Calculated properties

According to DFT-r2SCAN, Hf4ZrPd (P4/mmm) has a D(EF) of 0.92 per eV per atom. At the DFT-r2SCAN level, skutterudite iron triantimonide shows a D(EF) of 0.16 per eV per atom. According to DFT-r2SCAN, Fe2Ni5Pd5 (C2/m) has a D(EF) of 0.65 per eV per atom. According to DFT-r2SCAN, Ca4InO5 (I4/m) has a D(EF) of 0.087 per eV per atom. At the DFT-r2SCAN level, Ca2Pd4Ga3 (Cmce) shows a D(EF) of 0.38 per eV per atom. According to DFT-r2SCAN, Sr3Ge5 (P-62m) has a D(EF) of 0.36 per eV per atom. According to r2SCAN+rVV10, La5GeBi4 (I4/m) has a D(EF) of 0.55 per eV per atom. At the DFT-r2SCAN level, Co3Ge (P63/mmc) shows a D(EF) of 0.86 per eV per atom. At the DFT-r2SCAN level, inverse perovskite Sm3InN shows a D(EF) of 0.36 per eV per atom. According to r2SCAN+rVV10, Ba2AgBi2 (C2/m) has a D(EF) of 0.049 per eV per atom. At the DFT-r2SCAN level, Sc2ZrZn9 (R-3m) shows a D(EF) of 0.53 per eV per atom. According to DFT-r2SCAN, WPt3Zn2 (P4/mmm) has a D(EF) of 0.40 per eV per atom. According to DFT-r2SCAN, Ag8Ga3 (C2/m) has a D(EF) of 0.26 per eV per atom. At the DFT-r2SCAN level, MnPdAuAl (F-43m) shows a D(EF) of 0.36 per eV per atom. According to r2SCAN+rVV10, Hg2SnSiAs4 (I-4) has a D(EF) of 0.002 per eV per atom. At the r2SCAN+rVV10 level, Mg7Bi5 (C2/m) shows a D(EF) of 0.13 per eV per atom. According to DFT-r2SCAN, Ni3Rh4 (Immm) has a D(EF) of 1.13 per eV per atom. At the DFT-r2SCAN level, La3Ir7Ge2 (R-3m) shows a D(EF) of 0.67 per eV per atom. According to r2SCAN+rVV10, SnGeSe3 (P-31m) has a D(EF) of 0.44 per eV per atom. At the DFT-r2SCAN level, CaLa5Mg4 (P4/mmm) shows a D(EF) of 0.84 per eV per atom. At the r2SCAN+rVV10 level, Ti2PS2 (R-3m) shows a D(EF) of 0.48 per eV per atom. At the r2SCAN+U level, Ba3ScTi2O8 (P-3m1) shows a D(EF) of 0.23 per eV per atom. According to DFT-r2SCAN, Mn5SiP2 (Immm) has a D(EF) of 0.52 per eV per atom. At the DFT-r2SCAN level, La2RhIn (Cmcm) shows a D(EF) of 0.70 per eV per atom.